r²SCAN predicts that Hf5Co4Rh (P4/mmm) has a slope of ln(magnetic moment) vs. ln(volume) of 1.50 and a bulk modulus of elasticity of 158 GPa.